DFT results

compound & space group & system & theory & result \\
\hline
hafnium nitride Hf$_5$N$_4$ & C2/m, no. 12 & non-spin-polarized & DFT (r2SCAN) & mean atomic volume 13 Å^3/atom \\
Sc4Ga2O & I4/mmm & - & DFT (r2SCAN) & elongation of the Wulff polyhedron 1; flatness of the Wulff polyhedron 1.28; area fraction of the dominant facet family in the Wulff shape 30 %; mean specific surface energy of the Wulff polyhedron 1.26 J m-2; E$_f$ of a 5 nm nanoparticle -1.158 eV per atom; Wadell sphericity of the Wulff polyhedron 0.93 \\
HfZrIr intermetallic & Fmmm, no. 69 & - & DFT (r2SCAN) & total magnetic moment per atom 0.0 μ_B/atom \\
PbCo7B16O32 & C2 & - & r2SCAN+U & calculated band gap 2.4 eV \\
strontium pyroantimonate (001) surface & Imma, no. 74 & - & DFT (r2SCAN) & γ$_{surf}$ 1.6 J m-2 \\
silver aluminum sulfide AgAl$_5$S$_8$ & F$\bar{4}$3m, no. 216 & P$_{\mathrm{S}}$ & the study of a defect (r2SCAN, against HSE06's band edges) & defect formation enthalpy at mid-gap E$_F$ under the growth conditions most favourable to the defect 0.77 eV \\
zirconium copper germanide Zr$_2$CuGe$_2$ & C2/m, no. 12 & (001)-oriented surface, sites: 2 & the study of adsorption in the RPA (on RPBE's orbitals and structures) & RPA site-preference energy of CO (top minus best other site) -0.17 eV \\
magnesium mercury zinc selenide MgHgZn$_2$Se$_4$ & I$\bar{4}$2m, no. 121 & - & DFT (r2SCAN) & mean atomic volume 25 Å^3/atom \\